With r²SCAN, we obtain for Zr replacing Ru at the coherent twin interface with (111) twin plane in cubic Ru (space group Fm-3m, no. 225) (remark: not checked against measurements) a segregation energy at the site closest to the fault plane (negative = bound) of 0.274 eV and an E_seg at the most stable site near the fault, negative for binding of -0.100 eV.

With PBEsol on rescaled r2SCAN geometries (VASP), we obtain for one Ti atom replacing one Si atom at the (0001)-plane stacking fault SF(4,1) in hexagonal SiC (space group P6_3mc, no. 186) (4H, Zhdanov sequence towards the Si face, q = 0) (remark: not checked against measurements) a segregation energy at the site closest to the fault plane (relative to the bulk cubic site, negative if bound) of 0.064 eV and a ΔE_seg (most stable site near the fault vs. bulk cubic site, < 0 if bound) of 0.005 eV.

With RPBE on rescaled rev-vdW-DF2 geometries, we obtain for one oxygen atom incorporated on the cobalt sublattice of CoSi at 3.0 Å below the Co/Si-terminated (100) face (O displaced from the lattice site after relaxation) (remark: the same calculation in rev-vdW-DF2 missed its lab check on pure metals; run without spin, though it may be magnetic) an E_seg (vs. equivalent site 4.3 Å deep, negative when this site is preferred) of -0.39 eV.

Calculations on molybdenum on the rhodium sublattice at the γus configuration for (111) slip by 1/6[11-2] in cubic Rh (space group Fm-3m, no. 225) with PBEsol on r2SCAN geometries (remark: not checked against measurements) yield a segregation energy at the site closest to the fault plane (negative = bound) of 0.058 eV and an E_seg at the most stable site near the fault, negative for binding of -0.127 eV.